r2SCAN run on Ta2SeS2 [P21/m] finished: tantalum 5d density of states at the Fermi energy per eV per tantalum atom = 0.79, selenium 4p density of states at the Fermi energy per eV per selenium atom = 0.13, sulfur 3p density of states at the Fermi energy per eV per sulfur atom = 0.12
r2SCAN run on Ga3La2Ge [Fmmm] finished: lanthanum 5d density of states at the Fermi energy per eV per lanthanum atom = 0.71, lanthanum 4f density of states at the Fermi energy per eV per lanthanum atom = 0.063, gallium 4s density of states at the Fermi energy per eV per gallium atom = 0.010, gallium 4p density of states at the Fermi energy per eV per gallium atom = 0.14, germanium 4s density of states at the Fermi energy per eV per germanium atom = 0.008, germanium 4p density of states at the Fermi energy per eV per germanium atom = 0.098
r2SCAN run on AlMn3Ti2 [P63/mmc] finished: titanium 3d density of states at the Fermi energy per eV per titanium atom = 1.05, manganese 3d density of states at the Fermi energy per eV per manganese atom = 0.55, aluminum 3p density of states at the Fermi energy per eV per aluminum atom = 0.25
r2SCAN run on Al2GaBa2 [C2/m] finished: barium 5d density of states at the Fermi energy per eV per barium atom = 0.62, gallium 4s density of states at the Fermi energy per eV per gallium atom = 0.005, gallium 4p density of states at the Fermi energy per eV per gallium atom = 0.47, aluminum 3p density of states at the Fermi energy per eV per aluminum atom = 0.55
r2SCAN run on Ga2Zn7Ag2 [C2/m] finished: silver 4d density of states at the Fermi energy per eV per silver atom = 0.051, zinc 3d density of states at the Fermi energy per eV per zinc atom = 0.007, gallium 4s density of states at the Fermi energy per eV per gallium atom = 0.090, gallium 4p density of states at the Fermi energy per eV per gallium atom = 0.34
r2SCAN run on Bi2Pd2ZrMg [I-42d] finished: zirconium 4d density of states at the Fermi energy per eV per zirconium atom = 0.035, palladium 4d density of states at the Fermi energy per eV per palladium atom = 0.002, bismuth 6s density of states at the Fermi energy per eV per bismuth atom = 0.003, bismuth 6p density of states at the Fermi energy per eV per bismuth atom = 0.003
r2SCAN run on NiCuSe2 [P-1] finished: copper 3d density of states at the Fermi energy per eV per copper atom = 0.27, nickel 3d density of states at the Fermi energy per eV per nickel atom = 0.85, selenium 4p density of states at the Fermi energy per eV per selenium atom = 0.49
r2SCAN run on Sn3Ba7O2 [Cmmm] finished: barium 5d density of states at the Fermi energy per eV per barium atom = 0.15, tin 5s density of states at the Fermi energy per eV per tin atom = 0.011, tin 5p density of states at the Fermi energy per eV per tin atom = 0.41, oxygen 2p density of states at the Fermi energy per eV per oxygen atom = 0.004
r2SCAN run on In2Zn2Y3 [C2/m] finished: yttrium 4d density of states at the Fermi energy per eV per yttrium atom = 0.97, zinc 3d density of states at the Fermi energy per eV per zinc atom = 0.013, indium 5s density of states at the Fermi energy per eV per indium atom = 0.025, indium 5p density of states at the Fermi energy per eV per indium atom = 0.39
r2SCAN run on Al3Pd4Mg2 [C2/m] finished: palladium 4d density of states at the Fermi energy per eV per palladium atom = 0.21, aluminum 3p density of states at the Fermi energy per eV per aluminum atom = 0.45
r2SCAN run on Zn9Zr2Ca [R-3m] finished: calcium 3d density of states at the Fermi energy per eV per calcium atom = 0.58, zirconium 4d density of states at the Fermi energy per eV per zirconium atom = 1.24, zinc 3d density of states at the Fermi energy per eV per zinc atom = 0.011
r2SCAN run on Ga2Pt2YBa [P-3m1] finished: barium 5d density of states at the Fermi energy per eV per barium atom = 0.50, yttrium 4d density of states at the Fermi energy per eV per yttrium atom = 0.56, platinum 5d density of states at the Fermi energy per eV per platinum atom = 0.22, gallium 4s density of states at the Fermi energy per eV per gallium atom = 0.031, gallium 4p density of states at the Fermi energy per eV per gallium atom = 0.75
r2SCAN run on InAgCu3 [C2/m] finished: copper 3d density of states at the Fermi energy per eV per copper atom = 0.080, silver 4d density of states at the Fermi energy per eV per silver atom = 0.049, indium 5s density of states at the Fermi energy per eV per indium atom = 0.075, indium 5p density of states at the Fermi energy per eV per indium atom = 0.43
r2SCAN run on Al4Pt4Sr3 [Cmcm] finished: strontium 4d density of states at the Fermi energy per eV per strontium atom = 0.43, platinum 5d density of states at the Fermi energy per eV per platinum atom = 0.21, aluminum 3p density of states at the Fermi energy per eV per aluminum atom = 0.56
r2SCAN run on Ga4Ir5Ru [P4/mmm] finished: ruthenium 4d density of states at the Fermi energy per eV per ruthenium atom = 1.19, iridium 5d density of states at the Fermi energy per eV per iridium atom = 0.50, gallium 4s density of states at the Fermi energy per eV per gallium atom = 0.033, gallium 4p density of states at the Fermi energy per eV per gallium atom = 0.11
r2SCAN run on SnInPt2Ba [P4/nmm] finished: barium 5d density of states at the Fermi energy per eV per barium atom = 0.41, platinum 5d density of states at the Fermi energy per eV per platinum atom = 0.23, indium 5s density of states at the Fermi energy per eV per indium atom = 0.097, indium 5p density of states at the Fermi energy per eV per indium atom = 0.38, tin 5s density of states at the Fermi energy per eV per tin atom = 0.037, tin 5p density of states at the Fermi energy per eV per tin atom = 0.49
r2SCAN run on In2AgSr [R-3m] finished: strontium 4d density of states at the Fermi energy per eV per strontium atom = 0.41, silver 4d density of states at the Fermi energy per eV per silver atom = 0.051, indium 5s density of states at the Fermi energy per eV per indium atom = 0.041, indium 5p density of states at the Fermi energy per eV per indium atom = 0.47
r2SCAN run on Al3Ti3Hf [P63/m] finished: hafnium 5d density of states at the Fermi energy per eV per hafnium atom = 0.49, titanium 3d density of states at the Fermi energy per eV per titanium atom = 0.78, aluminum 3p density of states at the Fermi energy per eV per aluminum atom = 0.11
r2SCAN run on MnCeSi [P4/nmm] finished: cerium 5d density of states at the Fermi energy per eV per cerium atom = 0.24, cerium 4f density of states at the Fermi energy per eV per cerium atom = 0.47, manganese 3d density of states at the Fermi energy per eV per manganese atom = 0.20, silicon 3p density of states at the Fermi energy per eV per silicon atom = 0.064
r2SCAN run on Sn6Ca10F [I-42m] finished: calcium 3d density of states at the Fermi energy per eV per calcium atom = 0.46, tin 5s density of states at the Fermi energy per eV per tin atom = 0.004, tin 5p density of states at the Fermi energy per eV per tin atom = 1.08, fluorine 2p density of states at the Fermi energy per eV per fluorine atom = 0.011
r2SCAN run on Al3Zn4 [P-1] finished: zinc 3d density of states at the Fermi energy per eV per zinc atom = 0.012, aluminum 3p density of states at the Fermi energy per eV per aluminum atom = 0.30
r2SCAN run on Ta3Al [Cmcm] finished: tantalum 5d density of states at the Fermi energy per eV per tantalum atom = 0.44, aluminum 3p density of states at the Fermi energy per eV per aluminum atom = 0.13
r2SCAN run on SnCuPtNi [F-43m] finished: nickel 3d density of states at the Fermi energy per eV per nickel atom = 0.73, platinum 5d density of states at the Fermi energy per eV per platinum atom = 0.30, copper 3d density of states at the Fermi energy per eV per copper atom = 0.12, tin 5s density of states at the Fermi energy per eV per tin atom = 0.061, tin 5p density of states at the Fermi energy per eV per tin atom = 0.38
r2SCAN run on Zn4AuAg5 [C2/m] finished: silver 4d density of states at the Fermi energy per eV per silver atom = 0.033, gold 5d density of states at the Fermi energy per eV per gold atom = 0.062, zinc 3d density of states at the Fermi energy per eV per zinc atom = 0.005